Simulation summary

vdW-DF-cx predicts that γ-In2Se3 (space group P6_1, No. 169) has a computed smallest direct gap of 1.074 eV. In experiments on it, the band gap is 2.0 eV (γ, approximate).
DFT-PBEsol predicts that calcite-type CdCO3 has a computed smallest direct gap of 3.655 eV.